Simulation summary

## hydroxylated low-cristobalite SiO2(101) with 4.9 non-geminal silanols per nm², etch step (*O)3Si(OH) + HF(g) + HF(g) → (*O)2SiF(OH) + *OH + HF(g) (HF breaking the Si-O back bond, with a second HF as the proton's relay), 1.63 nm² surface cell
r2SCAN+rVV10 results
ω_imag at the TS, lower bound on its absolute value: 299 cm-1